Calculated properties

Within r²SCAN+rVV10, from the optical spectrum, InSn4Sb7 (indium tin antimonide) in P-3m1 is found to have a plasma energy of the free electrons of 4.63 eV.
The (201) surface of Nb6InSb (niobium indium antimonide) in Pm-3 was studied in GGA-PBEsol, where its work function equals 4.2 eV.
Within a photodiode's simulation (drift-diffusion from r²SCAN and HSE06, with an input set by hand), ThSb2O7 in Imma (wavelength: 248, thickness: 2000, diameter: 80, bias: 5, gap: HSE06, bands: semilocal, electron mobility: 65, hole mobility: 2.8) (remark: with an input set by hand) is found to have a photodiode bandwidth of 4.10 GHz, a quantum efficiency at 248 nm of 100 %, a bandwidth-efficiency product of 4.10 GHz and a saturation current density of 472.4 A/cm².
Mn5FeAs4 (manganese iron arsenide) in P-4m2 was studied in r²SCAN, where its shear modulus equals 27 GPa and its Young's modulus equals 69 GPa.
Within r²SCAN, Ru9Pd7As48 (ruthenium palladium arsenide) in R-3 is found to have a mean linear thermal expansion at 300 K in the full quasi-harmonic approximation by r2SCAN of 7.9 10⁻⁶/K and a share of the positive part of the expansion at 300 K that modes with a negative Grüneisen parameter cancel, by r2SCAN of 0.00 %.
Li2Ge2TeSe2 in R-3m was studied in r²SCAN+rVV10, where its volume equals 22 Å³ per atom.
Within r²SCAN+rVV10, a TiP2O7(011) slab in Pc is found to have a surface energy of 0.8 J/m².
Within r²SCAN+rVV10, ordered Mg0.2Cd0.8Se in I-4 is found to have a volume of 28 Å³ per atom.
MgW6O12 (magnesium tungsten oxide) in R3 (temperature: 300) was studied in Boltzmann equation in PET-MAD, on a structure that the potential relaxed and DFT didn't, where its share of the lattice thermal conductivity that is tunnelling between modes at 300 K by the Boltzmann equation in a learned potential equals 1.61 %, its share of the heat-carrying phonons' scattering that is by four-phonon collisions at 300 K by the Boltzmann equation in a learned potential equals 3.5 %, its free path beyond which half of the heat is carried at 300 K by the Boltzmann equation in a learned potential equals 149.3 nm, its lattice thermal conductivity along a at 300 K by the Boltzmann equation in a learned potential equals 7.17 W/(m K), its lattice thermal conductivity along b at 300 K by the Boltzmann equation in a learned potential equals 7.17 W/(m K) and its lattice thermal conductivity along c at 300 K by the Boltzmann equation in a learned potential equals 13.90 W/(m K).
Within r²SCAN+U, MnSnGeO6 in Pna21 is found to have a free path beyond which half of the heat is carried at 300 K by the Boltzmann equation in r2SCAN+U of 128.9 nm and a share of the heat-carrying phonons' scattering that is by four-phonon collisions at 300 K by the Boltzmann equation in r2SCAN+U of 1.8 %.
Within Boltzmann equation in PET-OMat, on a structure that the potential relaxed and DFT didn't, CrTaO4 (chromium tantalum oxide) in C2/m (temperature: 300) is found to have a share of the lattice thermal conductivity that is tunnelling between modes at 300 K by the Boltzmann equation in a learned potential of 1.00 %, a share of the heat-carrying phonons' scattering that is by four-phonon collisions at 300 K by the Boltzmann equation in a learned potential of 3.0 %, a free path beyond which half of the heat is carried at 300 K by the Boltzmann equation in a learned potential of 94.3 nm, a lattice thermal conductivity along a at 300 K by the Boltzmann equation in a learned potential of 15.82 W/(m K), a lattice thermal conductivity along b at 300 K by the Boltzmann equation in a learned potential of 28.22 W/(m K) and a lattice thermal conductivity along c at 300 K by the Boltzmann equation in a learned potential of 16.21 W/(m K).
calcite-type VBO3 was studied in r²SCAN+U+rVV10, where its density equals 4.08 g/cm³ and its energy above competing phases equals -44 meV/atom.